Fe4MnCoPt4Ni2 (space group P4mm), 1/1 SL
functional: GGA-PBEsol
density of electronic states g(E) within roughly 0.4 eV on either side of the Fermi level: 0.976 states/eV per atom
spin polarization ratio near the Fermi energy: -39.82 %
maximum site-projected spin moment: 3.319 Bohr magnetons

Ni6SnSb (space group Fm-3m), 1/1 SL
functional: DFT-LDA
density of electronic states g(E) within roughly 0.4 eV on either side of the Fermi level: 0.634 states/eV per atom

V2Ru2CoNiPt2 (space group Pmmm), 1/1 SL
functional: DFT-LDA
density of electronic states g(E) within roughly 0.4 eV on either side of the Fermi level: 0.947 states/eV per atom

SrRhNiBiSb (space group Pma2), 2/2 SL
functional: mBEEF
density of electronic states g(E) within roughly 0.4 eV on either side of the Fermi level: 0.590 states/eV per atom

Y4Zn2MgAl (space group P4/mmm), 1/1 SL
functional: GGA-PBEsol
density of electronic states g(E) within roughly 0.4 eV on either side of the Fermi level: 0.771 states/eV per atom

B82-Zr2Al
functional: revTPSS
density of electronic states g(E) within roughly 0.4 eV on either side of the Fermi level: 0.953 states/eV per atom

V2Ru4ZnSi (space group P4/mmm), 1/1 SL
functional: MS2
density of electronic states g(E) within roughly 0.4 eV on either side of the Fermi level: 0.184 states/eV per atom

MoWRhCo (space group Pmmm), 1/1 SL
functional: r²SCAN
density of electronic states g(E) within roughly 0.4 eV on either side of the Fermi level: 0.681 states/eV per atom

NiPtAu2Ag4 (space group Pc), 2/2 SL
functional: r²SCAN
density of electronic states g(E) within roughly 0.4 eV on either side of the Fermi level: 0.452 states/eV per atom
spin polarization ratio near the Fermi energy: -30.67 %
maximum site-projected spin moment: 0.801 Bohr magnetons

NbMoSe4 (space group R3m), 1/1 SL
functional: r2SCAN+D3(BJ)
density of electronic states g(E) within roughly 0.4 eV on either side of the Fermi level: 0.390 states/eV per atom

TiCoB3 (space group Cmcm)
functional: DFT-LDA
density of electronic states g(E) within roughly 0.4 eV on either side of the Fermi level: 0.307 states/eV per atom

TiV3 (space group P4/nmm)
functional: MN15-L
density of electronic states g(E) within roughly 0.4 eV on either side of the Fermi level: 1.525 states/eV per atom